The (100) surface of SrZnOTe [Cmc21] (6.4 Å film) was studied in HSE06, where its calculated E_gap equals 3.10 eV.

Within PBEsol, PtAu3In2 [C2/m] is found to have a density of electronic states g(E) within roughly 0.4 eV on either side of the Fermi level of 0.338 states/eV per atom.